DFT results

We ran r2SCAN on LaRh2Si (space group Cmcm) and found that its ΔHf is -1.1 eV per atom. When CuS4Sc2Tl (space group P2/m) is calculated with r2SCAN+rVV10, the atomic volume is 20 Å^3/atom. When AlBiS3 (space group Pm) is calculated with r2SCAN+rVV10, the ΔHf is -0.8 eV per atom. When As6Ru7Sc4 (space group Im-3m) is calculated with r2SCAN (remark: the magnetic order is undecided), the total magnetic moment per atom is 0.0 Bohr magnetons per atom. We ran r2SCAN on CeMgNb6O24Sc4 (space group P-1) and found that its atomic volume is 12 Å^3/atom. We ran r2SCAN on O11Sr4Zr4 (100) (space group Pm) and found that its E_surf is 1.3 J/m2. When CaLaLiO6W (space group Pc) is calculated with r2SCAN, the average sound velocity vm is 3.17 km s⁻¹, the fastest elastic wave speed in any crystal direction is 5.70 km s⁻¹, the min. single-crystal sound speed (all directions) is 2.31 km s⁻¹, the acoustic impedance Z (polycrystal) is 33.0 MRayl and the Cahill–Watson–Pohl κL,min at T = 300 K is 1.02 W/m·K. When AlGaTe2 (space group Cm) is calculated with r2SCAN+rVV10, the ΔHf is -0.4 eV per atom.